[MS-PBEl] In2AlMgSr2 (Cm), +2.25% [010] uniaxial strain: DOS near E_F (about ±0.2 eV) = 0.413 states/eV per atom, total energy per atom referenced to zero strain = 3.043 meV atom⁻¹, uniaxial stress (+ tensile, − compressive) = 1.270 GPa